orthorhombic ScZn$_2$ [Cmmm, #65] | r2SCAN | D(E) averaged from about 0.4 eV below to about 0.4 eV above E$_F$: 0.618 states/eV per atom | intraband plasma frequency ω$_p$ (isotropic average): 5.703 eV | direction-averaged ρλ: 9.844 10⁻¹⁶ Ω m² | total-energy difference E − E_P6/mmm: 0.10 meV atom⁻¹
tetragonal C$_6$NbTa$_2$V$_3$ [P4mm, #99] | r²SCAN+SOC | D(E) averaged from about 0.4 eV below to about 0.4 eV above E$_F$: 0.456 states/eV per atom
HfZrAu4Cu2Zn4 [C2/m] | r2SCAN | D(E) averaged from about 0.4 eV below to about 0.4 eV above E$_F$: 0.465 states/eV per atom | highest zone-center phonon frequency of the computed cell: 203.2 cm^-1
tetragonal MnRu$_3$V$_2$ [P4/mmm, #123] | vdW-DF (remark: not the ground state) | D(E) averaged from about 0.4 eV below to about 0.4 eV above E$_F$: 0.939 states/eV per atom | spin polarisation in the vicinity of the Fermi level: 21.40 % | highest spin moment of any atom: 3.489 μ_B
tetragonal CrNi$_8$V [P4/m, #83] | r2SCAN | D(E) averaged from about 0.4 eV below to about 0.4 eV above E$_F$: 1.288 states/eV per atom | highest zone-center phonon frequency of the computed cell: 283.4 cm^-1 | ΔH$_{mix}$ relative to VNi$_4$ (I4/m) and CrNi$_4$ (I4/m): -2.093 meV atom⁻¹
monoclinic CoCuTa$_{10}$ [C2/m, #12] | HSE06 | D(E) averaged from about 0.4 eV below to about 0.4 eV above E$_F$: 0.535 states/eV per atom | spin polarisation in the vicinity of the Fermi level: 1.57 % | highest spin moment of any atom: 1.824 μ_B | ΔH$_{mix}$ relative to Ta$_5$Cu (Cmmm) and Ta$_5$Co (Cmmm): -5.527 meV atom⁻¹
monoclinic Pt$_5$Sn [C2/m, #12] | HSE06 | D(E) averaged from about 0.4 eV below to about 0.4 eV above E$_F$: 0.553 states/eV per atom
cubic BiGa$_4$Sb$_3$ [P$\bar{4}$3m, #215] | MS2 | D(E) averaged from about 0.4 eV below to about 0.4 eV above E$_F$: 0.051 states/eV per atom
trigonal Cd$_3$LuY$_2$ [P$\bar{3}$m1, #164] | r2SCAN | D(E) averaged from about 0.4 eV below to about 0.4 eV above E$_F$: 0.735 states/eV per atom | ΔH$_{mix}$ relative to YCd (Pm$\bar{3}$m) and LuCd (Pm$\bar{3}$m): -0.633 meV atom⁻¹
monoclinic S$_3$SeSnTi [C2/m, #12] | r2SCAN | D(E) averaged from about 0.4 eV below to about 0.4 eV above E$_F$: 0.150 states/eV per atom
orthorhombic Cr$_3$Ir$_2$NiZr$_6$ [Cmmm, #65] | r2SCAN | D(E) averaged from about 0.4 eV below to about 0.4 eV above E$_F$: 0.709 states/eV per atom | spin polarisation in the vicinity of the Fermi level: -37.11 % | highest spin moment of any atom: 2.231 μ_B
tetragonal Mo$_2$Nb$_3$Rh [P4/mmm, #123] | r²SCAN+SOC | D(E) averaged from about 0.4 eV below to about 0.4 eV above E$_F$: 0.662 states/eV per atom
Nb6As5P [P-62m], on the lattice of Mo6As5P | SCAN | D(E) averaged from about 0.4 eV below to about 0.4 eV above E$_F$: 0.261 states/eV per atom
monoclinic CrNY$_2$ [C2/m, #12] | LDA | D(E) averaged from about 0.4 eV below to about 0.4 eV above E$_F$: 0.949 states/eV per atom | spin polarisation in the vicinity of the Fermi level: -10.04 % | highest spin moment of any atom: 3.634 μ_B
monoclinic RhTa [P2$_1$/m, #11] | WC | D(E) averaged from about 0.4 eV below to about 0.4 eV above E$_F$: 0.741 states/eV per atom
tetragonal Te$_2$Ti$_3$ [I4/mmm, #139] | rMS-RPBEl | D(E) averaged from about 0.4 eV below to about 0.4 eV above E$_F$: 0.802 states/eV per atom
cubic AuNb$_6$Pt [Pm$\bar{3}$, #200] | LDA (VWN) | D(E) averaged from about 0.4 eV below to about 0.4 eV above E$_F$: 1.106 states/eV per atom
Hf5ZrAs8 [I-4] | PBEsol | D(E) averaged from about 0.4 eV below to about 0.4 eV above E$_F$: 0.221 states/eV per atom | isotropic shear modulus μ (Hill approximation): 71.38 GPa | E$_{VRH}$: 180.8 GPa | highest zone-center phonon frequency of the computed cell: 224.5 cm^-1 | ΔH$_{mix}$ relative to Hf$_3$As$_4$ (I$\bar{4}$3d) and Zr$_3$As$_4$ (I$\bar{4}$3d): -0.192 meV atom⁻¹ | Voigt-Reuss-Hill Poisson ratio ν$_{VRH}$: 0.267
orthorhombic CdSi [Cmcm, #63] | r²SCAN+SOC | D(E) averaged from about 0.4 eV below to about 0.4 eV above E$_F$: 0.308 states/eV per atom
tetragonal PdZn$_2$Zr$_3$ [P4/mmm, #123] | r²SCAN+D3(BJ)-ATM | D(E) averaged from about 0.4 eV below to about 0.4 eV above E$_F$: 0.720 states/eV per atom
monoclinic AgAu$_5$In [Cm, #8] | PBEsol | D(E) averaged from about 0.4 eV below to about 0.4 eV above E$_F$: 0.286 states/eV per atom | highest zone-center phonon frequency of the computed cell: 141.2 cm^-1 | ΔH$_{mix}$ relative to Ag$_6$In (C2/m) and Au$_6$In (C2/m): -26.75 meV atom⁻¹
orthorhombic Ag$_2$V$_3$ [Fmmm, #69] | r2SCAN | D(E) averaged from about 0.4 eV below to about 0.4 eV above E$_F$: 0.774 states/eV per atom
Ni9InSb2 [P-3m1] | rVV10 | D(E) averaged from about 0.4 eV below to about 0.4 eV above E$_F$: 0.757 states/eV per atom
tetragonal Ag$_3$MnS$_4$ [I$\bar{4}$2m, #121] | PBEsol | D(E) averaged from about 0.4 eV below to about 0.4 eV above E$_F$: 0.379 states/eV per atom | spin polarisation in the vicinity of the Fermi level: 53.14 % | isotropic shear modulus μ (Hill approximation): 10.86 GPa | E$_{VRH}$: 31.01 GPa | C$_{11}$: 88.05 GPa | C$_{12}$: 70.21 GPa
rhombohedral NbS$_{12}$Y$_6$ [R$\bar{3}$, #148] | optB86b-vdW | D(E) averaged from about 0.4 eV below to about 0.4 eV above E$_F$: 0.508 states/eV per atom
tetragonal Co$_4$MoTi$_6$W [I4/mmm, #139] | HSE06 | D(E) averaged from about 0.4 eV below to about 0.4 eV above E$_F$: 0.569 states/eV per atom | ΔH$_{mix}$ relative to Ti$_3$WCo$_2$ (P4/mmm) and Ti$_3$MoCo$_2$ (P4/mmm): 1.060 meV atom⁻¹
orthorhombic Cu$_2$PbSeTe$_2$ [Cmc2$_1$, #36] | BEEF-vdW | D(E) averaged from about 0.4 eV below to about 0.4 eV above E$_F$: 0.663 states/eV per atom
trigonal Al$_4$YZn [P$\bar{3}$m1, #164], constrained to the MgYAl$_4$ lattice | r2SCAN | D(E) averaged from about 0.4 eV below to about 0.4 eV above E$_F$: 0.437 states/eV per atom
rhombohedral Cu$_4$Ni$_2$Sb$_3$Sn$_3$ [R32, #155], (11$\bar{2}$0)-plane biaxial strain: +3% | HISS | D(E) averaged from about 0.4 eV below to about 0.4 eV above E$_F$: 0.313 states/eV per atom | average in-plane normal stress (+ tensile, − compressive): 3.422 GPa
Pt8B3C [P422], on the lattice of Fe8B3C | LDA | D(E) averaged from about 0.4 eV below to about 0.4 eV above E$_F$: 0.371 states/eV per atom
Ir3Si2 [C2/m] | rev-vdW-DF2 | D(E) averaged from about 0.4 eV below to about 0.4 eV above E$_F$: 0.232 states/eV per atom
Ir4PdAuZn6 [I4/mmm], +1% uniaxial strain along [001] | HSE06 | D(E) averaged from about 0.4 eV below to about 0.4 eV above E$_F$: 0.281 states/eV per atom | ΔE vs. the undeformed cell: 0.683 meV atom⁻¹ | applied uniaxial stress (σ > 0 for tension): 1.456 GPa